First-principles data

crystal  symmetry  theory  shear modulus [GPa]  Young's modulus [GPa]  Poisson's ratio  volumetric mass density [g cm⁻³]  bulk modulus −V(∂P/∂V) [GPa]  universal anisotropy index A^U
Ti(CO₃)₂  P2₁/c  r²SCAN  26.9  64.9  0.21  2.67  20.6  7.6
MnGe₃Br₈  R-3m  r2SCAN+U+rVV10  10.2  26.2  0.28  4.39  18.5  1.4
CaSn₂Se₃  Immm  r2SCAN+rVV10  30.8  77.8  0.26  5.32  54.5  1.9
BaInSi  Imma  r²SCAN  32.5  77.9  0.20  5.35  42.9  0.32
MgNbNi₄  F-43m  r²SCAN  89.5  232  0.29  7.75  187  0.24
Ca4RuO6  R-3c  r²SCAN  59.5  153  0.29  4.25  117  0.54
V₃Mo₃Sn₂  R32  r²SCAN  95.8  249  0.30  8.97  205  0.25
Zr₄IrPt  P4/mcc  r²SCAN  31.6  88.3  0.40  10.3  142  1.3
Ti₂Rh₂Au  P4/mbm  r²SCAN  60.1  163  0.36  10.6  188  0.54
Mg₄Pd₃Au₂  C2/m  r²SCAN  35.0  94.5  0.35  9.16  106  3.5
RuAl₃  P4₂/mnm  r²SCAN  73.2  183  0.25  4.38  120  0.96
DyCr2Si2  I4/mmm  r²SCAN  70.9  173  0.22  6.36  102  0.49
LiUO₃  R3c  r2SCAN+U  59.6  147  0.23  7.60  91.9  0.53
Ta₄Pd₃Te₁₆  C2/m  r2SCAN+rVV10  19.2  49.1  0.28  8.18  31.2  3.1
Rb2PtI6  Fm-3m  r2SCAN+rVV10  7.6  19.8  0.30  5.36  16.1  0.85
MgIrNbO₆  P4₂nm  r²SCAN  90.5  235  0.30  6.74  193  1.4
CaRh₃ZnGa  P-6m2  r²SCAN  51.2  137  0.33  7.91  134  0.44
Mg₂(BO₃)F  Pnma  r²SCAN  64.6  167  0.29  3.09  130  0.95
C₄H₁₆Mn₂N₂O₁₄P₂  P2₁/c  r2SCAN+U+rVV10  16.8  43.6  0.30  2.29  34.4  0.65
Sr₂BiV₃O₁₁  P-1  r²SCAN  30.3  79.4  0.31  4.82  69.0  0.50
Lu₂Zn₁₇  R-3m  r²SCAN  61.6  153  0.24  8.43  98.0  0.03
SrHg  Pm-3m  r²SCAN  17.7  44.9  0.27  7.66  32.8  0.11
NbRhSi  Pnma  r²SCAN  125  319  0.28  8.47  239  0.25
C₈H₂₄Cl₂N₄  P2₁/c  r2SCAN+rVV10  5.7  14.9  0.30  1.27  11.2  2.6